First-principles data

compound & system & theory & remark & result \\
\hline
α-cristobalite SiO$_2$(101) surface with 4.9 single silanol groups per nm² & C atom (in C2H7NOSb; bonded to 3 H and N; C-N 1.47 Å) of the adsorbed product of the step O-Sb(NMe2)2* + H2O → O-Sb(NMe2)(OH)* + HNMe2 (earlier: Sb(NMe2)3 binds at O-H and loses NMe2 as HNMe2), θ = 0.61 nm⁻² & PBEsol ΔSCF on r2SCAN+rVV10 geometries & not checked against measurements; the product may have lower forms; less sure, as electrons probably drifted into a level that the hole pulls down & core-level C 1s binding-energy shift (relative to C bonded to 3 H and N in gaseous Sb(NMe2)3) 1.00 eV \\
bare monoclinic-phase HfO$_2$ (-111) substrate & C atom (bonded to H, 2 C and Ru; one of 7 alike) of intact adsorbed Ru(EtCp)2, θ = 0.76 nm⁻² & r2SCAN ΔSCF on r2SCAN+rVV10 geometries & not checked against measurements & core-level C 1s binding-energy shift (relative to C bonded to H, 2 C and Ru in gaseous Ru(EtCp)2, a mean over 7 such atoms) 0.19 eV; initial-state part of the C 1s shift (relative to C bonded to H, 2 C and Ru in gaseous Ru(EtCp)2, a mean over 7 such atoms) 1.01 eV; final-state (screening) part of the C 1s shift (relative to C bonded to H, 2 C and Ru in gaseous Ru(EtCp)2, a mean over 7 such atoms) -0.82 eV \\
hydroxylated α-Al2O3(0001), with 5.1 terminal OH and 5.1 bridging OH per nm² & C atom (in C3H9Si; bonded to 3 H and Si; one of 3 alike) of reacted SiMe3Cl (split into C3H9Si (on O) and Cl (on Al)), coverage 0.73 per nm² & PBEsol ΔSCF on r2SCAN+rVV10 geometries & not checked against measurements; other products may be lower & C 1s binding energy shift relative to C bonded to 3 H and one Si in gas-phase SiMe3Cl 0.22 eV \\